Computed values

HSE06 hybrid DFT predicts that rhombohedral YBi3S6 (space group No. 148) has a μn along the channel of 7.2 cm²/(V s) and an electron–polar-phonon scattering rate in the channel of 159.9 per ps.